a dielectric-dependent hybrid + SOC predicts that the LaGaO3/La0.5Y0.5Al0.25Sc0.75O3 heterojunction, coherently strained to (001)-oriented SrTiO3 (remark: this method failed a lab check: barrier for electrons) has an electron barrier from the first layer into the second of 0.768 eV. r2SCAN+rVV10 gives orthorhombic PdF4(010)/hexagonal ZnO(10-10) a work of separation of 1.37 J/m², a shortest distance across of 1.95 Å and an interface dipole of 4.28 eV. r2SCAN+rVV10 gives Co(0001) on HfO2(111) (baddeleyite structure) a spacing of 1.72 Å. HSE06 + SOC predicts that the InGaAs (In fraction 0.5625)/InP heterojunction, coherently strained to (001)-oriented InP has an electron barrier from the first layer into the second of 0.330 eV, a hole barrier from the first layer into the second of 0.453 eV, a calculated first layer's gap of 0.601 eV and a calculated second layer's gap of 1.38 eV. r2SCAN+rVV10 gives α-Al(110)/tetragonal Cr5B3(101) a work of separation of 3.83 J/m², a shortest distance across of 2.16 Å and a contact potential of -0.712 eV. r2SCAN+rVV10 predicts that MoSSe on PtS2 has a binding energy of 16.2 meV/Å², a spacing of 3.46 Å and an interface dipole of -0.0940 eV. r2SCAN+rVV10 with HSE06 band edges gives Ti3C2Cl2/ML PdS2 (remark: this method failed a lab check: a barrier's change between two contacts, against spectra) an electron barrier of 0.624 eV and a hole barrier of 1.61 eV. r2SCAN+rVV10 predicts that monoclinic Pt3Si(11-1)/trigonal GaAsO4(0001) has a shortest distance across of 1.71 Å and an interface dipole of -0.150 eV.